First-principles data

amorphous HfO2 with 6.7 OH per nm² after the reaction O-H* + Ru(C6H6)(chd) → O-Ru(C6H6)(chd·H)*, reaction Ru(C6H6)(chd·H)* + H2 → RuH(C6H6)* + chd·H2, simulation cell cross-section 1.19 nm²
functional: ωB97M-V//r²SCAN+rVV10
remark: not checked against measurements; one patch of a glass that a learned potential made
reaction energy between isolated reactants and isolated products, surface annealed: -0.31 eV